With r²SCAN+rVV10, we obtain for a surface Hf atom (bonded to 5 O and N, and to O of the adsorbate; 1.2 Å below the adsorbate-free surface's top heavy atom) beside intact adsorbed H2O on aminated m-HfO2(001) surface with bridging NH2 and bridging OH coverages of 3.8 and 3.8 nm⁻², respectively (adsorbed at an areal density of 0.95/nm²) (remark: the surface is metastable, as it has a lower form; at best metastable, as a reacted form is lower) a length of the shortest hafnium–oxygen bond of 1.99 Å, a maximum bond distance r_max(Hf–O) of 2.23 Å, a length of the Hf–N bond of 2.21 Å and a length of the Hf-O bond to the adsorbed species of 2.41 Å.